RPBE on rescaled rev-vdW-DF2 geometries predicts that surface-bound atomic nitrogen on rhodium (110) (1.6 N atoms/nm², most stable site) (remark: the same calculation in rev-vdW-DF2 missed its lab check on pure metals) has an E_ads(N) vs. NH3(g) − 3/2 H2(g) (exothermic if < 0) of 0.87 eV.
RPBE//r2SCAN+rVV10 gives the reaction GaCH3(g) → GaCH3* (adsorption of a growth species) on clean GaSb(110) (1.58 nm² cell) (remark: not checked against measurements) an adsorbate binding energy Eb (negative if bound) of -1.13 eV.
rev-vdW-DF2 on r2SCAN+rVV10 geometries predicts that a single neon atom on a suspended graphene membrane with one six-membered ring removed and the 6 pore-rim atoms replaced by oxygen (remark: r2SCAN+rVV10 missed its lab check on the few such cases measured) has a physisorption energy E_phys (negative if exothermic) of -0.048 eV.
r2SCAN+rVV10 predicts that AlMe2Cl adsorbed on fluorinated rutile GeO2(110), with 5.6 terminal F and 5.6 bridging F per nm² (coverage 0.93 per nm², intact) (remark: not checked against measurements; the gap nearly closes, so it's sensitive to the cell and method; depends on the slab's thickness; at best metastable, as a reacted form is lower in r2SCAN+rVV10) has an adsorption energy with respect to 1/2 (AlMe2Cl)2(g) of -0.12 eV.
r2SCAN+rVV10 predicts that AlCl3 on an initially clean (10-10) surface of GaN (coverage 1.01 per nm², intact) (remark: not checked against measurements; at best metastable, as a reacted form is lower in r2SCAN+rVV10) has a ΔE_ads relative to ½ Al2Cl6(g) of -2.74 eV.
r2SCAN+rVV10 gives the reaction As2(g) → As2* (adsorption of a growth species) on clean GaAs(111)A-2×2 (1.66 nm² cell) (remark: not checked against measurements; includes a rearrangement of the surface) an adsorbate binding energy Eb (negative if bound) of -1.12 eV.
RPBE on rescaled rev-vdW-DF2 geometries gives atomic H on the ferromagnetic Co(0001) surface (2.1 H atoms/nm², most stable site) (remark: the same calculation in rev-vdW-DF2 missed its lab check on pure metals) an energy change per hydrogen atom adsorbed from H2 gas (negative if energy is released) of -0.39 eV.
HSE06-D3//r2SCAN+rVV10 gives AlMe2Cl adsorbed on bare bixbyite Y2O3(111) (coverage 0.52 per nm², intact) (remark: not checked against measurements; partly dissociated, with a bond stretched by over 18%) an adsorption energy with respect to 1/2 (AlMe2Cl)2(g) of -3.07 eV.